| Formula | Functional | Remark | Result |
|---|---|---|---|
| cubic CdTe(110)/hexagonal CdS(11-20) junction | r2SCAN+rVV10 | - | work of interfacial separation 0.26 J/m^2; minimum atom–atom distance between film and substrate 2.58 Å; interfacial dipole -0.09 eV |
| face-centered cubic Pt(111)/α-SeO2(100) junction | r2SCAN+rVV10 | this method failed a lab check: work of separation | work of interfacial separation 0.46 J/m^2 |
| tetragonal WSi2(001)/hexagonal Ru(0001) junction | r2SCAN+rVV10 | - | work of interfacial separation 4.89 J/m^2; minimum atom–atom distance between film and substrate 2.29 Å; Φ(WSi2) − Φ(Ru) -0.56 eV |
| tetragonal Nb4O5(201)/L12 TmIn3(111) junction | r2SCAN+rVV10 | - | work of interfacial separation 1.75 J/m^2; minimum atom–atom distance between film and substrate 2.13 Å; Φ(Nb4O5) − Φ(TmIn3) -0.19 eV |
| cubic ScSe(100)/tetragonal Ba2OTe(001) junction | r2SCAN+rVV10 | this method failed a lab check: work of separation | work of interfacial separation 0.33 J/m^2 |
| P42/mnm Bi2MgO6(100) on P42/mnm SnO2(100) | r2SCAN+rVV10 | - | work of interfacial separation 2.95 J/m^2; minimum atom–atom distance between film and substrate 2.03 Å; interfacial dipole -0.36 eV |
| Ti(0001)/rock salt-structured TiN(110) | r2SCAN+rVV10 | this method failed its lab check | work of separation (WoS) 4.76 J/m^2; work of adhesion Wad (at most 2γ_metal) 4.76 J/m^2; contact angle (CA) 12 ° |
| body-centered cubic Mo(100)/tetragonal AgLaOS(001) junction | r2SCAN+rVV10 | this method failed a lab check: work of separation | work of interfacial separation 2.86 J/m^2 |
| P63/mmc Er(0001) on Pm-3m NbRh3(111) | r2SCAN+rVV10 | - | work of interfacial separation 4.23 J/m^2; minimum atom–atom distance between film and substrate 2.59 Å; Φ(Er) − Φ(NbRh3) -1.67 eV |
| Cu3Au-type VIr3(111)/hexagonal close-packed Os(0001) junction | r2SCAN+rVV10 | - | work of interfacial separation 6.61 J/m^2; minimum atom–atom distance between film and substrate 2.66 Å; Φ(VIr3) − Φ(Os) -0.03 eV |
| Mo(110)/rhombohedral perovskite-structured LaAlO3(10−10) | r2SCAN+rVV10 | this method failed a lab check: a work of adhesion's change between two substrates | work of separation (WoS) 1.69 J/m^2; work of adhesion Wad (at most 2γ_metal) 1.69 J/m^2; contact angle (CA) 120 ° |
| I-42d CaGeN2(110) on P-6m2 InSe(0001) | r2SCAN+rVV10 | - | work of interfacial separation 0.36 J/m^2; minimum atom–atom distance between film and substrate 3.06 Å; interfacial dipole -0.27 eV |
| hexagonal perovskite Ba5Nb4O15(0001)/orthorhombic Li2PdO2(011) junction | r2SCAN+rVV10 | - | work of interfacial separation 1.15 J/m^2; minimum atom–atom distance between film and substrate 2.00 Å; interfacial dipole -1.25 eV |
| hexagonal LaCu2(10-11)/cubic CrN(100) junction | r2SCAN+rVV10 | this method failed a lab check: work of separation | work of interfacial separation 1.94 J/m^2 |
| Fm-3m NdSb(100) on Fm-3m CoSi2(111) | r2SCAN+rVV10 | - | work of interfacial separation 1.57 J/m^2; minimum atom–atom distance between film and substrate 2.73 Å; Φ(NdSb) − Φ(CoSi2) -1.24 eV |
| Au(111)/lithium niobate-structured LiNbO3(11−20) | r2SCAN+rVV10 | this method failed a lab check: a work of adhesion's change between two substrates | work of separation (WoS) 0.59 J/m^2; work of adhesion Wad (at most 2γ_metal) 0.59 J/m^2; contact angle (CA) 121 ° |